First-principles data

Crystal  Symmetry  Functional  net magnetic moment μ [μ_B/atom]
Pt12Ga3Sb  P4/mmm  r²SCAN  0.0
B21O24N5  P312  HSE  0.0